DFT (r2SCAN) predicts that Rh self-diffusion along the coincidence interface of Rh(111) with β-Si3N4(0001) (matched at 25:3 surface cells, rotated by 30°, Si3N4 strained by 2% and 2%) (remark: this method missed its lab check; an idealized interface) has an activation energy Q for diffusion parallel to [-101], incl. any defect formation of 1.96 eV, an activation energy Q for diffusion parallel to [1-21], incl. any defect formation of 1.96 eV and a minimum activation energy over directions, referenced to bulk diffusion of -1.74 eV.
DFT (r2SCAN) gives F lattice diffusion in face-centred cubic Al (remark: this method missed its lab check) a Q (formation + migration) of 0.86 eV.
DFT (PBEsol) gives P grain-boundary diffusion in fcc Cu along the Σ5 (310)[001] symmetric tilt boundary (remark: the same calculation in r2SCAN missed its lab check) an activation energy Q for diffusion parallel to [001], incl. any defect formation of 0.59 eV.
RPBE gives hydrogen diffusion along the coincidence-site-lattice interface between rhodium (111) and titanium-terminated TiN(111) (16:13 coincidence cell, rotation angle 13.9°, TiN strained by -0.4% and -0.4%) (remark: the same calculation in r2SCAN missed its lab check; an idealized interface) an activation energy Q for diffusion parallel to [-101], incl. any defect formation of 0.47 eV, an activation energy Q for diffusion parallel to [1-21], incl. any defect formation of 0.47 eV, a minimum activation energy over directions, referenced to bulk diffusion of 0.09 eV and an Ea,gb(min) − Ea,bulk + ΔE_seg of -0.19 eV.
RPBE gives Ge grain-boundary diffusion in fcc Au along the Σ5 (310)[001] symmetric tilt boundary (remark: the same calculation in r2SCAN missed its lab check; may depend on the cell's width) an activation energy Q for diffusion parallel to [001], incl. any defect formation of 0.51 eV, a minimum activation energy over directions, referenced to bulk diffusion of -0.07 eV and an Ea,gb(min) − Ea,bulk + ΔE_seg of -0.53 eV.
DFT (r2SCAN) predicts that Ag self-diffusion along the Σ17 (410)[001] symmetric tilt grain boundary in fcc Ag (remark: this method missed its lab check) has an activation energy Q for diffusion parallel to [001], incl. any defect formation of 0.20 eV and an activation energy Q for diffusion parallel to [1-40], incl. any defect formation of 0.77 eV.
RPBE+D4 gives diffusion of oxygen in bulk rhodium (remark: the same calculation in r2SCAN missed its lab check) a Q (formation + migration) of 1.44 eV.
DFT (r2SCAN) predicts that Mo self-diffusion along the Σ11 (332)[1-10] symmetric tilt grain boundary in bcc Mo (remark: this method missed its lab check) has an activation energy Q for diffusion parallel to [1-10], incl. any defect formation of 3.03 eV, an activation energy Q for diffusion parallel to [11-3], incl. any defect formation of 2.75 eV and a minimum activation energy over directions, referenced to bulk diffusion of -1.67 eV.